Simulation summary

* TbNiSb2 [P4/nmm], (100) surface, 8.6 Å film: DFT (PBEsol) magnetic moment 1.44 μ_B/atom
* Ba2ZnO3 [C2/c], substitutional P on the O site (site 3 of 4), on 1 of 12 sublattice sites: hybrid DFT (HSE06) calculated widest DOS gap near the Fermi level EF 1.974 eV, calculated E_gap (HOMO-LUMO) 1.125 eV, net μ_spin per cell 1 Bohr magnetons, largest on-site spin moment 0.343 Bohr magnetons
* Y2NiAl4Si2 [I4/mmm], neutral Ni-on-Si antisite, 36-atom cell, from the pure elements: r2SCAN+rVV10 (remark: doubtful: it includes the strain energy of another functional's geometry) formation energy 0.20 eV
* In2Al2GaP3S3 [Pmm2]: hybrid DFT (HSE06) (remark: doubtful: it includes the strain energy of another functional's geometry) mixing enthalpy with respect to Pmm2 In2Ga3P3S3 and Pmm2 In2Al3P3S3 -7.935 meV/atom
* Zr4AlC2Sb [P-6m2], neutral Zr antisite on the Sb site, 32-atom host supercell: DFT (r2SCAN) average outward displacement of the defect's nearest neighbors 0.020 Å, largest atomic shift in the host crystal 0.076 Å
* Ag4Cl2IBr [I-4]: DFT (r2SCAN) bulk modulus K 33 GPa
* Sc2ZrAl6 [P6/mmm], (10-10) surface, 19.9 Å film: hybrid DFT (HSE06) (remark: doubtful: it includes the strain energy of another functional's geometry) surface formation energy 1.31 J/m^2
* PtRh3Ni2Al6 [I4mm]: SevenNet-0 (machine-learned potential) arithmetic mean of the Voigt and Reuss shear moduli 20.63 GPa, modulus of elasticity (Hill average) 59.44 GPa, frequency of the highest optical mode at Γ in the computed cell 335.8 cm^-1, mixing enthalpy with respect to P4/mmm Rh2NiAl3 and P4/mmm Pt2NiAl3 -2.119 meV/atom, Poisson's ratio (Voigt–Reuss–Hill average) 0.440, longitudinal wave speed cL in a polycrystal 4.874 km/s
* Ca3Y [P4/nmm], (110) surface plane, film thickness 8.0 Å: hybrid DFT (HSE06) workfunction 2.74 eV
* VIr2Co [P4/mmm]: AM05 electronic density of states near the Fermi level (within about 0.4 eV) 0.747 states/eV per atom
* K2TiO3 [Cmcm], substitutional Zr on the Ti site, on 1 of 6 sublattice sites: DFT (r2SCAN) substitution energy E_sub -0.02 eV
* NbW2Ge2Si4 [Fmm2], Mn substituting for Nb, 1 in 4: hybrid DFT (HSE06) substitution energy E_sub 2.98 eV